DFT results

When N2H4* dissociation to NH2NH* + H* on O/Mo(110) with 10.7 O atoms/nm² (1.12 nm² cell) is calculated with harmonic transition-state theory on RPBE//rev-vdW-DF2 (remark: the layer has a lower arrangement that the search missed; the barrier may be too high, as the path starts above the reactants' lowest state; any barrier to entering the layer is left out), the log10 of the reactive sticking coefficient at 300 °C, neglecting site blocking by the layer is -6.5.
We ran harmonic transition-state theory on rev-vdW-DF2 on the reaction Ru(EtCp)(dmpd)* → Ru(EtCp)* + dmpd* on Ru(0001) precovered with 0.6 (EtCp) per nm² (1.59 nm² cell, dmpd: 2,4-dimethylpentadienyl) (remark: this method missed its lab check on clean surfaces' barriers; any barrier to entering the layer is left out; only an estimate, as no saddle converged; may be too fast, as any rise to the separated fragments isn't counted) and found that its log10 of the reactive sticking coefficient at 300 °C, neglecting site blocking by the layer is 0.0.
When the reaction H2O* → OH* + H* on Ir(111) precovered with 5.8 O per nm² (1.03 nm² cell) is calculated with harmonic transition-state theory on optB88-vdW//rev-vdW-DF2 (remark: the same calculation in rev-vdW-DF2 missed its lab check on clean surfaces' barriers; any barrier to entering the layer is left out), the log10 of the reactive sticking coefficient at 300 °C, neglecting site blocking by the layer is -5.2.
When the formation of HCOO* and H* from HCOOH* on the Rh(111) slab with Cp preadsorbed at a surface density of 1.9 nm⁻² (1.57 nm² cell) is calculated with harmonic transition-state theory on r2SCAN+rVV10//rev-vdW-DF2 (remark: the same calculation in rev-vdW-DF2 missed its lab check on clean surfaces' barriers; any barrier to entering the layer is left out; the slab's lower magnetic state isn't used), the log10 of the reactive sticking coefficient at 300 °C, neglecting site blocking by the layer is 0.0.